Calculated properties

## fragmentation of an isolated AlCl(NCO) molecule into AlCl⁻ and NCO upon electron attachment
PBE0-D3(BJ)//ωB97X-D3(BJ) results
remark: not checked against measurements
thermodynamic threshold energy at 0 K: 2.98 eV

## ionizing electron–BH2(PH3) collision in the gas phase that yields the BH2 cation, a neutral PH3 fragment and 2 free electrons
CCSD(T)//ωB97X-D3(BJ) results
remark: not checked against measurements
thermodynamic threshold energy at 0 K: 9.68 eV

## gas-phase dissociative electron attachment e⁻ + MoCp(OH) → MoCp⁻ + OH
PBE0-D3(BJ)//ωB97X-D3(BJ) results
remark: not checked against measurements
thermodynamic threshold energy at 0 K: 4.26 eV

## gas-phase ion-pair formation e⁻ + PhPO3H2 → C6H6O2P⁺ (SMILES O=[P](O)c1ccccc1) + OH⁻ + e⁻, parent molecule: phenylphosphonic acid
B2GP-PLYP-D3(BJ)//ωB97X-D3(BJ) results
remark: not checked against measurements
thermodynamic threshold energy at 0 K: 10.11 eV